First-principles data

compound & system & method & remark & defect–domain-wall binding energy (positive = attractive) [eV] & magnitude of the defect energy difference between the two domains [eV] \\
\hline
V_O at the 180° (010) domain wall in orthorhombic Pca2_1 Hf$_{0.5}$Zr$_{0.5}$O$_{2}$ & with the tetragonal pattern reversed and the polar layers in register, which is locally Pbca, cations ordered in planes that alternate along c, charge 0, defect at (0.25, 0.75, 0.25) of the non-polar parent's cell, 3-fold O site, one defect per 53 Å² of wall & LDA on r²SCAN+rVV10 geometries & not checked against measurements & 0.019 & 0.000 \\